{"compound": "tetragonal Cu2 Mo1", "space_group": "P4/mmm, tetragonal", "method": "MS-B86bl", "remark": "doubtful", "mean Fermi velocity [10⁵ m/s]": 4.693}